{"formula": "SrRuP2O8", "sg": "No. 12", "case": "As_P defect, 1 out of 6", "xc": "DFT (LDA)", "net spin moment of the cell [μB]": 6, "largest spin moment on one atom [μB]": 1.320}